First-principles data

Compound & Symmetry & Theory & Result \\
\hline
KLi4TlBi2 & P4/mmm, no. 123 & DFT-r2SCAN & me* (∥ ab) 0.084 m_0; electron effective mass along [001] 1.0 m_0 \\
scandium oxide fluoride & Pmmn, no. 59 & r2SCAN+rVV10 & conduction-band effective mass along b 1.4 m_0; electron mass parallel to the a-axis 2.2 m_0; electron effective mass along [001] 4.9 m_0 \\
Rb3Sr2RuO6 & C2/m, no. 12 & DFT-r2SCAN & electron mass parallel to the a-axis 2.8 m_0 \\
RbHC4O4Cl6 & C2/c, no. 15 & r2SCAN+rVV10 & electron effective mass in a direction tilted 3 degrees from the c axis 2.2 m_0; conduction-band effective mass along b 2.9 m_0; effective electron mass at 3° to the a* axis 7.2 m_0 \\
C34H30N4O12 & P-1, no. 2 & r2SCAN+rVV10 & electron mass parallel to the a-axis 2.9 m_0 \\
Pb2(AsF6)(HF2)F2 & P-1, no. 2 & r2SCAN+rVV10 & electron effective mass me* at 10° to [1−10] 1.6 m_0; electron effective mass me* at 12° to [110] 2.3 m_0; out-of-plane (⊥ ab) electron effective mass m* 20 m_0 \\
khibinskite (K2ZrSi2O7) & - & DFT-r2SCAN & conduction-band effective mass along b 1.3 m_0; effective mass of electrons at an angle of 3° to the crystallographic a axis 2.2 m_0; effective mass of electrons at an angle of 3° to the normal of the ab plane 4.9 m_0 \\
Rb2B4O5(OH)4·H2O & P-1 & DFT-r2SCAN & effective electron mass along a direction 23° from [010] 0.55 m_0; effective mass of electrons at an angle of 12° to the crystallographic a axis 0.59 m_0; effective mass of electrons at an angle of 14° to the normal of the ab plane 0.64 m_0 \\